{"compound": "Y2Ni2Si", "space_group": "C2/m", "method": "HSE03", "computed bandgap energy [eV]": 0.00}
{"compound": "Hf₂Ta₃Mo₃C₈", "space_group": "#1", "system": "neutral Mo vacancy (V_Mo) (site 1 of 3), simulation box of 32 atoms", "method": "r2SCAN", "average nearest-neighbor outward relaxation at the defect site [Å]": 0.011}